Computed values

[r²SCAN+rVV10] Sb₄Te₃ (R-3m, no. 166): quasi-static Q_LSPR (−ε_1/ε_2) at 633 nm = 0.23, R at 633 nm = 72 %, polarization contrast in reflectance at 633 nm = 1 points
[r²SCAN] niobium phosphide (NbP) (I4₁md, no. 109): quasi-static Q_LSPR (−ε_1/ε_2) at 633 nm = 0.00, R at 633 nm = 51 %, daylight transmittance at a film thickness of 10 nm = 22 %, polarization contrast in reflectance at 633 nm = 1 points, mean interband contribution to Im ε between 800 and 2500 nm = 27.3, mean absorption cross section per unit volume of a small sphere in water at wavelengths from 700 to 1350 nm = 3.9 μm² per μm³
[r²SCAN] magnesium rhodium phosphide (MgRh₆P₄) (P-6m2, no. 187): quasi-static Q_LSPR (−ε_1/ε_2) at 633 nm = 0.00, R at 633 nm = 49 %, daylight transmittance at a film thickness of 10 nm = 26 %, polarization contrast in reflectance at 633 nm = 3 points, mean interband contribution to Im ε between 800 and 2500 nm = 28.3, mean absorption cross section per unit volume of a small sphere in water at wavelengths from 700 to 1350 nm = 5.8 μm² per μm³
[r²SCAN] SbTe (P-3m1, no. 164): quasi-static Q_LSPR (−ε_1/ε_2) at 633 nm = 0.46, R at 633 nm = 75 %, daylight transmittance at a film thickness of 10 nm = 9 %
[r²SCAN+rVV10] NaCl-type SnTe: quasi-static Q_LSPR (−ε_1/ε_2) at 633 nm = 0.76, R at 633 nm = 80 %, daylight transmittance at a film thickness of 10 nm = 12 %, polarization contrast in reflectance at 633 nm = 0 points
[r²SCAN] titanium molybdenum sulfide (Ti₂Mo₃S₁₀) (P3m1, no. 156): quasi-static Q_LSPR (−ε_1/ε_2) at 633 nm = 0.00, R at 633 nm = 32 %, daylight transmittance at a film thickness of 10 nm = 45 %, polarization contrast in reflectance at 633 nm = 9 points, red-green coordinate a* minus yellow-blue coordinate b* = 11
[r²SCAN] niobium molybdenum sulfide (NbMoS₃) (P2₁/m, no. 11): quasi-static Q_LSPR (−ε_1/ε_2) at 633 nm = 0.00, R at 633 nm = 38 %, daylight transmittance at a film thickness of 10 nm = 38 %, polarization contrast in reflectance at 633 nm = 7 points, second-highest principal plasma energy divided by the highest = 0.41, mean interband contribution to Im ε between 800 and 2500 nm = 13.9
[r²SCAN] CaPd2Ge2 (I4/mmm): quasi-static Q_LSPR (−ε_1/ε_2) at 633 nm = 0.53, R at 633 nm = 57 %, daylight transmittance at a film thickness of 10 nm = 47 %, polarization contrast in reflectance at 633 nm = 25 points
[r²SCAN+D4] ZrTe3 (P21/m): quasi-static Q_LSPR (−ε_1/ε_2) at 633 nm = 0.00, R at 633 nm = 39 %, planar-surface α_s = 58 %
[r²SCAN] intermetallic NbPdZn₂ (Fm-3m, no. 225): quasi-static Q_LSPR (−ε_1/ε_2) at 633 nm = 0.00, R at 633 nm = 53 %, daylight transmittance at a film thickness of 10 nm = 25 %, second-highest principal plasma energy divided by the highest = 1
[r²SCAN+rVV10] CuHg4Se5 (I-4m2): quasi-static Q_LSPR (−ε_1/ε_2) at 633 nm = 0.00
[r²SCAN] zirconium iridium boride (ZrIr₃B) (Pm-3m, no. 221): quasi-static Q_LSPR (−ε_1/ε_2) at 633 nm = 0.00, R at 633 nm = 39 %, daylight transmittance at a film thickness of 10 nm = 32 %, polarization contrast in reflectance at 633 nm = 0 points, mean interband contribution to Im ε between 800 and 2500 nm = 37.3, mean absorption cross section per unit volume of a small sphere in water at wavelengths from 700 to 1350 nm = 5.9 μm² per μm³
[r²SCAN] vanadium nickel phosphide (VNi₄P₁₆) (C2/c, no. 15): quasi-static Q_LSPR (−ε_1/ε_2) at 633 nm = 0.00, R at 633 nm = 51 %, daylight transmittance at a film thickness of 10 nm = 18 %, polarization contrast in reflectance at 633 nm = 7 points, second-highest principal plasma energy divided by the highest = 0.86, mean interband contribution to Im ε between 800 and 2500 nm = 25.9
[r²SCAN+rVV10] beryllium titanium nitride (Be₃TiN₃) (P-6m2, no. 187): quasi-static Q_LSPR (−ε_1/ε_2) at 633 nm = 0.00, R at 633 nm = 31 %
[r²SCAN+rVV10] tungsten telluride (WTe₂) (Pmn2₁, no. 31): quasi-static Q_LSPR (−ε_1/ε_2) at 633 nm = 0.00, R at 633 nm = 36 %, daylight transmittance at a film thickness of 10 nm = 40 %, polarization contrast in reflectance at 633 nm = 4 points, mean interband contribution to Im ε between 800 and 2500 nm = 10.7, mean absorption cross section per unit volume of a small sphere in water at wavelengths from 700 to 1350 nm = 3.3 μm² per μm³
[r²SCAN] lutetium gold germanide (LuAuGe) (P6₃mc, no. 186): quasi-static Q_LSPR (−ε_1/ε_2) at 633 nm = 0.00, R at 633 nm = 52 %, daylight transmittance at a film thickness of 10 nm = 14 %, polarization contrast in reflectance at 633 nm = 2 points
[r²SCAN+rVV10] PdTe₅Se₃ (P3m1, no. 156): quasi-static Q_LSPR (−ε_1/ε_2) at 633 nm = 0.28, R at 633 nm = 69 %, daylight transmittance at a film thickness of 10 nm = 12 %, polarization contrast in reflectance at 633 nm = 0 points, mean interband contribution to Im ε between 800 and 2500 nm = 52.8, mean absorption cross section per unit volume of a small sphere in water at wavelengths from 700 to 1350 nm = 2.5 μm² per μm³
[r²SCAN] SnSb₂Te (R3m, no. 160): quasi-static Q_LSPR (−ε_1/ε_2) at 633 nm = 0.00, R at 633 nm = 56 %, daylight transmittance at a film thickness of 10 nm = 15 %, polarization contrast in reflectance at 633 nm = 10 points, mean interband contribution to Im ε between 800 and 2500 nm = 22.5, mean absorption cross section per unit volume of a small sphere in water at wavelengths from 700 to 1350 nm = 2.7 μm² per μm³
[r²SCAN] antiperovskite Sc3InC (Pm-3m): quasi-static Q_LSPR (−ε_1/ε_2) at 633 nm = 0.00, R at 633 nm = 42 %, polarization contrast in reflectance at 633 nm = 0 points
[r²SCAN] lithium copper sulfide (LiCu₃S₈) (P-4, no. 81): quasi-static Q_LSPR (−ε_1/ε_2) at 633 nm = 0.06, R at 633 nm = 33 %, daylight transmittance at a film thickness of 10 nm = 76 %, polarization contrast in reflectance at 633 nm = 32 points, mean interband contribution to Im ε between 800 and 2500 nm = 15.9, mean absorption cross section per unit volume of a small sphere in water at wavelengths from 700 to 1350 nm = 8.3 μm² per μm³
[r²SCAN] CuNiS4 (P21/c): quasi-static Q_LSPR (−ε_1/ε_2) at 633 nm = 0.00, R at 633 nm = 26 %, daylight transmittance at a film thickness of 10 nm = 61 %, polarization contrast in reflectance at 633 nm = 4 points, second-highest principal plasma energy divided by the highest = 0.99, red-green coordinate a* minus yellow-blue coordinate b* = 15
[r²SCAN] BaHgGe (P63/mmc): quasi-static Q_LSPR (−ε_1/ε_2) at 633 nm = 0.25, R at 633 nm = 54 %, daylight transmittance at a film thickness of 10 nm = 37 %
[r²SCAN] intermetallic TiReTc (P-3m1, no. 164): quasi-static Q_LSPR (−ε_1/ε_2) at 633 nm = 0.05, R at 633 nm = 63 %, polarization contrast in reflectance at 633 nm = 6 points, mean interband contribution to Im ε between 800 and 2500 nm = 63.4, mean absorption cross section per unit volume of a small sphere in water at wavelengths from 700 to 1350 nm = 2.7 μm² per μm³, mean absorption cross section per unit volume of a small sphere in water at wavelengths from 400 to 700 nm = 8.9 μm² per μm³
[r²SCAN+rVV10] intermetallic K₂BaHgBi₂ (Pmc2₁, no. 26): quasi-static Q_LSPR (−ε_1/ε_2) at 633 nm = 0.00, R at 633 nm = 42 %, daylight transmittance at a film thickness of 10 nm = 38 %, polarization contrast in reflectance at 633 nm = 15 points
[r²SCAN] yttrium iridium phosphide (YIrP) (P2₁3, no. 198): quasi-static Q_LSPR (−ε_1/ε_2) at 633 nm = 0.00, R at 633 nm = 49 %, daylight transmittance at a film thickness of 10 nm = 21 %, polarization contrast in reflectance at 633 nm = 0 points
[r²SCAN+rVV10] Bi₃TeS₂ (P-3m1, no. 164): quasi-static Q_LSPR (−ε_1/ε_2) at 633 nm = 0.00, R at 633 nm = 48 %
[r²SCAN] sodium zinc tin arsenide (Na₂Zn₃SnAs₄) (Cm, no. 8): quasi-static Q_LSPR (−ε_1/ε_2) at 633 nm = 0.00, R at 633 nm = 35 %, daylight transmittance at a film thickness of 10 nm = 45 %, polarization contrast in reflectance at 633 nm = 4 points
[r²SCAN] AcSbTe (Cmce, no. 64): quasi-static Q_LSPR (−ε_1/ε_2) at 633 nm = 0.00, R at 633 nm = 42 %, daylight transmittance at a film thickness of 10 nm = 63 %
[r²SCAN] tantalum phosphide (TaP) (I4₁md, no. 109): quasi-static Q_LSPR (−ε_1/ε_2) at 633 nm = 0.00, R at 633 nm = 47 %, daylight transmittance at a film thickness of 10 nm = 24 %, polarization contrast in reflectance at 633 nm = 2 points, mean interband contribution to Im ε between 800 and 2500 nm = 27.6, mean absorption cross section per unit volume of a small sphere in water at wavelengths from 700 to 1350 nm = 4.2 μm² per μm³
[r²SCAN+D4] HfGeTe (P4/nmm, no. 129): quasi-static Q_LSPR (−ε_1/ε_2) at 633 nm = 0.00, R at 633 nm = 33 %, planar-surface α_s = 57 %, luminous transmittance T_lum at a film thickness of 10 nm = 40 %
[r²SCAN+rVV10] strontium palladium oxide (Sr₃Pd₂O₅) (Immm, no. 71): quasi-static Q_LSPR (−ε_1/ε_2) at 633 nm = 0.00, R at 633 nm = 25 %
[r²SCAN+rVV10] HfScTe₄I (Pmm2, no. 25): quasi-static Q_LSPR (−ε_1/ε_2) at 633 nm = 0.00, R at 633 nm = 32 %